formula & system & method & remark & initial-state chemical shift of the In 1s binding energy from its mean in the defect-free film [eV] & In 1s binding energy shift without final-state effects, relative to the same atom in the absence of the defect [eV] \\
\hline
InGaZnO$_4$ in a low-density amorphous state at 5.53 g/cm³ & In atom (bonded to 6 O; 3.56 Å from the defect) at an O vacancy holding one H (charge +1; as H on metal; the missing O was bonded to 1 In, 1 Ga and 1 Zn; nearest metals Zn at 1.9 Å, In at 2.1 Å, Ga at 2.7 Å, Zn at 3.4 Å and Zn at 3.4 Å) & r2SCAN & not checked against measurements; a learned potential made the glass; includes a lasting rearrangement of the glass; without the cell's charged background, about 0.2 eV higher per unit of positive charge; with the core hole its sign may differ & -0.25 & -0.02 \\